optPBE-vdW predicts that As substituting for Ge in SnCoGe [F-43m] (1 in 8) has a D(E) averaged from about 0.4 eV below to about 0.4 eV above EF of 0.600 states/eV per atom.

MS-B86bl predicts that a neutral vacant gallium site in Ir2ZnGa [Fm-3m, no. 225] (32-atom supercell, referenced to the pure elements) (remark: doubtful: it includes the strain energy of another functional's geometry) has a defect formation energy of 3.83 eV.

HSE06 predicts that a (110) film of Bi3SbS6 (about 8 Å thick (on the ordered crystal's own axes), with O for the outermost S) has an electron affinity χ of 3.56 eV.

HSE06 gives neutral interstitial nitrogen in Y4GaN3 [P6_3/mmc, no. 194] (48 atoms/cell) a D(E) averaged from about 0.4 eV below to about 0.4 eV above EF of 0.204 states/eV per atom.

LDA gives Al substituting for Sn (site 2 of 4) in a sheet of HfSn4SSe9 (12.5% Al) (remark: doubtful) a M_tot per cell of 0.000 μ_B and a maximum local spin moment of 0.000 μ_B.

HSE06 predicts that the (101) surface of Fe4CoGa [P4/mmm, no. 123] (film 10.8 angstroms in thickness) (remark: doubtful: it includes the strain energy of another functional's geometry) has a specific surface energy of 1.79 J m⁻².

BLYP predicts that neutral oxygen at an interstitial site in Hf2GaBi3 [P-4m2, no. 115] (24 atoms/cell) has a D(E) averaged from about 0.4 eV below to about 0.4 eV above EF of 0.462 states/eV per atom.

r2SCAN gives CdInSbS [R3m] an a-axis lattice constant of 4.436 Å and a cell length c of 21.45 Å.

HSE06 predicts that the (110) surface of WCr4 [I4/m, no. 87] (film 13.7 angstroms in thickness) has an electron work function of 3.84 eV.

r2SCAN gives RbK2OCl [P4/mbm, no. 127] an elastic stiffness c33 of 51.31 GPa, an elastic stiffness c44 of 10.15 GPa, a Poisson's ratio (Hill) of 0.270, a speed of sound (longitudinal, polycrystalline) of 3.799 km/s, a S-wave velocity of the polycrystalline material of 2.133 km/s and a θD from the mean sound velocity of 233.0 K.

PBEsol predicts that Pt substituting for Ir in MgScIrNi [F-43m] (1 in 8) has a D(E) averaged from about 0.4 eV below to about 0.4 eV above EF of 0.446 states/eV per atom.

r2SCAN+rVV10 gives the (100) surface of Cs2CuMnCl6 [I4/mmm, no. 139] (film 14.4 angstroms in thickness) a net magnetization of 0.40 μB per atom.